When NiBrI (space group #160) (+3% biaxial strain parallel to (0001)) is calculated with LDA, the largest on-site spin moment is 1.224 μB.

When a sheet of H2MnO2 is calculated with r2SCAN, the largest on-site spin moment is 4.569 μB.

When Ni2CoOF4 (space group #36) is calculated with r2SCAN, the largest on-site spin moment is 2.730 μB.

We ran PBE+U on yttrium silver nickel oxide (Y4AgNiO8) (space group #65) and found that its largest on-site spin moment is 1.580 μB.

We ran HSEsol on titanium manganese niobium oxide (TiMn2NbO8) (space group #65) (at the lattice parameters of TiV2NbO8) (remark: doubtful: differences from other cells or methods may come from unequal k-meshes, smearings or other settings) and found that its largest on-site spin moment is 3.021 μB.

We ran r²SCANh on magnesium manganese selenide (MgMnSe2) (space group #115) and found that its largest on-site spin moment is 4.422 μB.

When copper lead fluoride (CuPbF6) (space group #2) is calculated with PBEsol, the largest on-site spin moment is 0.764 μB.

When lithium iron sulfide (LiFeS2) (space group #12) (+3% biaxial strain parallel to (001)) is calculated with PBEsol, the largest on-site spin moment is 0.931 μB and the mean in-plane stress (negative in compression) is 6.165 GPa.

When GdMn4In4Al4 (space group I4/mmm) is calculated with PBE+U, the largest on-site spin moment is 7.000 μB.

We ran r²SCAN+rVV10 on a sheet of MnSb2F12 (uniaxially strained in-plane by -0.75%, normal to a shortest lattice vector) and found that its largest on-site spin moment is 4.253 μB.

We ran PBEsol on MnLi2SiO4 (space group #42) (+1% equibiaxial strain in (100), other strain components zero) and found that its largest on-site spin moment is 4.344 μB, its strain energy per atom is 1.092 meV per atom and its mean in-plane stress (negative in compression) is 2.189 GPa.

When MoFeB (space group P-62m) (on the lattice of NbFeB) is calculated with MS2 (remark: doubtful), the largest on-site spin moment is 1.069 μB.

When cesium vanadium molybdenum oxide (CsVMo2O8) (space group #164) is calculated with LDA, the largest on-site spin moment is 1.361 μB.

We ran HSEsol on KNaCr2Se4 (space group C2/m) (spins alternating (010) planes) and found that its largest on-site spin moment is 3.080 μB.

When chromite (Cr2FeO4) (-1% biaxial strain parallel to (001)) is calculated with r²SCAN+rVV10, the largest on-site spin moment is 3.208 μB.

We ran HSE06 on H4MnO2BrCl (space group #8) and found that its largest on-site spin moment is 4.599 μB.

We ran PBE+U on gadolinium gold silicide (Gd2AuSi3) (space group #69) and found that its largest on-site spin moment is 6.930 μB.

We ran PBEsol on rhombohedral FeBiO3 (space group #161) (+3% biaxial strain parallel to (0001)) and found that its largest on-site spin moment is 3.657 μB. In the lab, unstrained FeBiO3 (R3c) shows an ordered moment of 3.75 μB (for Fe).

When strontium cobalt chromium oxide (Sr3CoCrO6) (space group #167) is calculated with PBE+U, the largest on-site spin moment is 2.940 μB.

We ran PBE on lithium cobalt oxide (Li8CoO6) (space group #185) (+1% uniaxial strain parallel to [0001]) and found that its largest on-site spin moment is 0.705 μB.

When cesium manganese zinc fluoride (Cs2MnZnF6) (space group #123) is calculated with r2SCAN, the largest on-site spin moment is 4.610 μB.

When GdH3O3 (space group P63/m) (+1% biaxial strain in the (0001) plane, other dimensions held) is calculated with PBE, the largest on-site spin moment is 6.793 μB, the strain energy per atom is 0.347 meV per atom and the mean in-plane stress (negative in compression) is 1.252 GPa.

We ran r2SCAN on magnesium yttrium chromium oxide (MgY2CrO6) (space group #14) and found that its largest on-site spin moment is 2.020 μB.

When sodium gadolinium gallium arsenide (Na3Gd3GaAs4) (space group #186) is calculated with PBE+U, the largest on-site spin moment is 7.060 μB.